First-principles data

At the r²SCAN+rVV10 level, the band of the antisymmetric Mo-C stretch of C bonded to Mo and O (mixed with the skeletal bend at Hf bonded to seven O; the higher in wavenumber of 2 such; 2 modes per cell) at the reacting site after the step Mo(CO)6 → Mo(CO)5* + CO on hydroxylated monoclinic HfO2(-111), with 2.3 terminal OH and 2.3 bridging OH per nm² (1.3 nm² cell) (remark: not checked against measurements; the product may have lower forms) shows an IR band intensity per simulation cell (electric field along the surface normal) of 3.8 km/mol.
At the r²SCAN-D4//ωB97X-D3(BJ) level, gaseous SiFCl3 (name: trichlorofluorosilane) (remark: not checked against measurements) shows an E(neutral) − E(anion) at the anion's equilibrium geometry of 2.86 eV.
According to r2SCAN meta-GGA, an extra K atom in amorphous SiBCN with 8% H (charge +1, Fermi level at mid-gap, mean over cells' lowest sites) (remark: not checked against measurements; the glass is a bond-switching model; the guest binds to a flaw of the glass in some cells; the glass settled further in some cells) has a solution energy referenced to bulk K of -1.69 eV and a solution energy referenced to the isolated K atom of -2.53 eV.
According to RPBE//rev-vdW-DF2, BN* dissociation to B* and N* on the Si-terminated TaSi₂(101̄2) surface has an Ea from the adsorbed reactant of 0.89 eV.
According to optB88-vdW//rev-vdW-DF2, the reaction 103/5 Mo(s) + Mo(PF3)6(g) → 6 Mo3P(s) + 18/5 MoF5(s) (remark: this method missed its lab check, putting depositions too far uphill) has an E_elec(products) − E_elec(reactants) of -4.53 eV, a thermodynamic driving force as ΔG of reaction at 200 °C, each gas at 1 bar of -3.85 eV, a thermodynamic driving force as ΔG of reaction at 300 °C, each gas at 1 bar of -3.69 eV and a thermodynamic driving force as ΔG of reaction at 400 °C, each gas at 1 bar of -3.54 eV.
At the ωB97X-D3(BJ) level, the reactant complex of the gas-phase ligand exchange Nb(CH3)3Cl2 + AlH3 → NbH(CH3)2Cl2 + AlH2(CH3) (singlet) shows a Nb-C internuclear distance for the bond broken in going from reactants to products of 2.14 angstrom, a bond order (Mayer) of the Nb–C bond broken on going from reactants to products of 1.16, an Al-H internuclear distance for the bond broken in going from reactants to products of 1.66 angstrom, a bond order (Mayer) of the Al–H bond broken on going from reactants to products of 0.44, a d(Nb–H) for the bond formed by the reaction of 1.87 angstrom and a bond order (Mayer) of the Nb–H bond formed on going from reactants to products of 0.49.
According to DFT-LDA, wurtzite AlN doped with 8.33% In on the cation sites ((0001) layer under equibiaxial strain of +3%, one Al₄₄In₄N₄₈ special quasi-random cell, domain-wall-free polarity inversion through the h-BN-like layered structure) (remark: not checked against measurements) has a ferroelectric switching barrier of 232.7 meV per formula unit, an energy difference between the reversed and initial states at fixed dopant positions of 0.0 meV per formula unit and a Ps along c (ΔP/2) of 119.3 μC/cm².
According to r2SCAN meta-GGA, Pca2₁ Hf₀.₅Zr₀.₅O₂ with 3.12% C on the cation sites (zero stress, single Zr₁₆Hf₁₅CO₆₄ SQS, single domain, axis 1 ∥ long axis, axis 3 ∥ P (fluorite reference)) (remark: not checked against measurements) has a piezoelectric constant e33 of -1.04 C m⁻², a piezoelectric constant e31 of -1.70 C m⁻², a piezoelectric constant e32 of -1.44 C m⁻², a piezoelectric constant e15 of -0.29 C m⁻² and a piezoelectric constant e24 of 0.54 C m⁻².
According to harmonic transition-state theory on rev-vdW-DF2, MoBr₂* + H* → MoBr* + HBr* on the Mo/N-terminated β-Mo₂N(001) surface (remark: this method missed its lab check on barriers; the program warned about an electronic state; only an estimate, as no saddle converged) has a 200 °C forward rate constant per site at unit coverages, log10(k/s⁻¹) of -13.5, a 300 °C forward rate constant per site at unit coverages, log10(k/s⁻¹) of -8.9, a 400 °C forward rate constant per site at unit coverages, log10(k/s⁻¹) of -5.7 and a log10 of the reverse rate constant in s⁻¹ at 300 °C, per site at unit coverages of 10.5.
According to DFT (PBEsol), atomic Cl_ads on the (100) face of copper in Fm3̄m, #225 (unreconstructed vicinal (9 1̄ 1) surface, steps along [011], terrace width 11.4 Å, one Cl per 7.6 Å of step length, Cl at a mid-terrace site coordinated to 4 terrace Cu) has a z − z(unrelaxed terrace) of 1.59 angstrom and a shortest chlorine-copper distance of 2.41 angstrom.
At the ωB97X-D3(BJ) level, gaseous CoH2Cl⁺ (quartet, rearranged, cation of: chlorodihydridocobalt) shows a ZPE correction of 0.406 eV.
At the r2SCAN meta-GGA level, an O atom (bonded to 3 In; 3.41 Å from the defect) at interstitial H (charge -1; as a hydroxyl; nearest metals Ga at 2.4 Å, In at 2.6 Å, In at 2.7 Å, In at 2.8 Å and In at 3.2 Å) in amorphous In-Ga-Zn oxide (In:Ga:Zn = 4:1:1) (remark: not checked against measurements; a learned potential made the glass; metals trap two of the electrons, and in HSE06 such forms are almost never as stable as charge +1; includes a lasting rearrangement of the glass; without the cell's charged background, about 0.2 eV higher per unit of positive charge; with the core hole its sign may differ) shows an initial-state O 1s core-level binding energy shift relative to the O average in the defect-free film of -0.07 eV and a ΔEB(O 1s, initial state) with respect to the same site in the defect-free cell of 0.06 eV.
At the HSE06 ΔSCF on r²SCAN+rVV10 geometries level, a C atom (in C4H10AlO; bonded to 3 H and C; one of 2 alike) of the adsorbed product of the step O-H* + AlMe2(OiPr) → O-AlMe(OiPr)* + CH4 on OH-terminated α-cristobalite SiO₂(101) bearing 4.9 single Si–OH groups per square nanometer (coverage = 0.61/nm2) (remark: not checked against measurements; the product may have lower forms) shows a C 1s binding energy shift relative to C bonded to 3 H and C in gas-phase AlMe2(OiPr) of -0.42 eV.
According to transition-state theory on r²SCAN+rVV10, 1-hexyne adsorbed on bare W(110) (1.13 nm² cell) has a kB T² d ln k_des/dT for molecular desorption at 250 °C of 5.14 eV, a log10(ν_des / s⁻¹) for desorption of the intact molecule at 250 °C of 19.3, a decadic logarithm of the molecular desorption rate constant in s⁻¹ at 150 °C of -41.9, a decadic logarithm of the molecular desorption rate constant in s⁻¹ at 250 °C of -30.1, a decadic logarithm of the molecular desorption rate constant in s⁻¹ at 350 °C of -22.2 and a decadic logarithm of the molecular desorption rate constant in s⁻¹ at 450 °C of -16.5.
At the harmonic transition-state theory on RPBE//rev-vdW-DF2 level, the Al(C₂H₅)₂ + RhCl(CO)₂ → Al(C₂H₅)₂Cl + Rh(CO)₂ reaction with all species adsorbed on Al/Rh-terminated RhAl(110) shows a 200 °C forward rate constant per site at unit coverages, log10(k/s⁻¹) of 13.0, a 300 °C forward rate constant per site at unit coverages, log10(k/s⁻¹) of 13.1, a 400 °C forward rate constant per site at unit coverages, log10(k/s⁻¹) of 13.1 and a log10 of the reverse rate constant in s⁻¹ at 300 °C, per site at unit coverages of 6.0.
According to HSE06 hybrid DFT, a Si-site vacancy near SiO₂ on Si(001), model #3 (site with 4 bonded Si neighbours, 3.3 Å into Si from interface 2) (remark: one site in one model; the defect moves or rebonds away from this site) has a spin-only total magnetic moment of the supercell, charge state -2 of 0.00 Bohr magnetons and a nearest Si–Si spacing across the vacancy for q = -2 of 2.42 angstrom.